- orthorhombic CoNiPt [Cmcm, #63]: r2SCAN formation energy -0.1 eV per atom
- NaLaSn6 [Fm-3m]: r2SCAN formation energy -0.3 eV per atom
- PtSnSb2 [P-1]: r2SCAN+rVV10 formation energy -0.4 eV per atom
- Sn2SeS [Pmc21]: r2SCAN+rVV10 formation energy -0.5 eV per atom
- monoclinic Ga12O17(OH) [Cm, #8]: r2SCAN formation energy -2.0 eV per atom
- tetragonal Cu5NiGa2S8 [P-42m, #111]: r2SCAN formation energy -0.5 eV per atom
- half-Heusler ScPdBi [F-43m, #216]: r2SCAN formation energy -0.9 eV per atom
- Zn2In3VO9 [Cmcm]: HSE06 formation energy -1.8 eV per atom
- monoclinic Tl2VO3 [P21/m, #11]: r2SCAN+U formation energy -1.7 eV per atom
- schafarzikite-type ZnSb2O4: HSE06 formation energy -1.3 eV per atom
- orthorhombic SrCdO2 [Pnma, #62]: r2SCAN formation energy -2.1 eV per atom
- orthorhombic Sc2Mo3O12: r2SCAN formation energy -2.7 eV per atom
- cubic GaAl3P4 [P-43m, #215]: HSE06 formation energy -0.7 eV per atom
- monoclinic MgAl3NOF12 [Cm, #8]: r2SCAN+rVV10 formation energy -3.3 eV per atom
- Ni4TaNb3Sb4O24 [P2]: r2SCAN+U formation energy -2.1 eV per atom
- Sc2CS [P63/mmc]: r2SCAN formation energy -1.5 eV per atom
- monoclinic SrSc2Se4 [P2/m, #10]: r2SCAN+rVV10 formation energy -2.1 eV per atom
- monoclinic Cd4In8Sn4AsP15 [Cm, #8]: r2SCAN+rVV10 formation energy -0.3 eV per atom
- monoclinic GeNbOBr5 [Cm, #8]: r2SCAN formation energy -1.1 eV per atom
- monoclinic Tm2O2(O2) [C2/m, #12]: r2SCAN formation energy -3.3 eV per atom
- triclinic Ga3OCl5 [P-1, #2]: r2SCAN+rVV10 formation energy -1.4 eV per atom
- trigonal NF3 [P-3, #147]: rev-vdW-DF2 formation energy -0.5 eV per atom
- orthorhombic Be8SnTe10 [P2221, #17]: r2SCAN+rVV10 formation energy -0.4 eV per atom
- InS [P2/m]: r2SCAN formation energy -0.7 eV per atom [measured: InS (Pnnm): formation enthalpy -138.1 kJ/mol (298.15 K)]